Q: What does r2SCAN meta-GGA give for Sn incorporated on the Pt sublattice in AlPt₃ (Pm-3m, #221) (1 out of 24)?
A: The cell length a is 3.905 angstrom, the doped-site bond distance d_avg, averaged over the 12 nearest neighbours is 2.803 angstrom and the lattice volume change on a per-atom basis is 1.202 %.